{"compound": "cubic Rh", "space_group": "No. 225", "system": "(111) cleavage through a layer of substitutional Pd on Rh sites, palladium sheet concentration 4.0/nm², equivalent to 1 in every 4 primitive planar cells, neutral supercell, split at an interlayer distance of 2.19 Å", "method": "r²SCAN+rVV10 on r²SCAN geometries", "remark": "not checked against measurements; r2SCAN probably overstates the clean faces' magnetism", "change in the rigid work of separation per Pd atom (from the pure crystal's) [eV]": -0.47, "peak traction (in rigid separation, estimated at r2SCAN's peak opening) [GPa]": 34.9, "relative change in the peak traction (from the pure crystal's, estimated at r2SCAN's peak opening) [%]": -5.9}